According to hybrid DFT (HSE06), substitutional N on an O site with added F near the amorphous Al2O3/amorphous InGaZnO4 interface (z = 6.5 Å into amorphous InGaZnO4, with z = 0 at interface 1) (remark: one site in one model; a metastable level; the glass itself may hold the carrier; includes a wider rearrangement of the stack; an unsure charge correction; its depth differs with its charge; this method missed its lab check) has a trap energy E_T − E_V for the +6/+5 transition, with respect to the a-InGaZnO4 valence band of 2.28 eV and a trap energy E_T − E_V for the +5/+4 transition, with respect to the a-InGaZnO4 valence band of 0.89 eV.

According to TASK, W_Ga accompanied by added H near the interface of an a-SiO2 layer on a-InGaZnO4 (model #2) (z = 1.8 Å into amorphous InGaZnO4, with z = 0 at interface 1) (remark: one site in one model; the glass itself may hold the carrier; the passivant doesn't stay bonded at the defect; includes a wider rearrangement of the stack; an unsure charge correction; not checked against measurements) has a trap energy E_T − E_V for the +4/+2 transition, with respect to the a-InGaZnO4 valence band of 2.17 eV.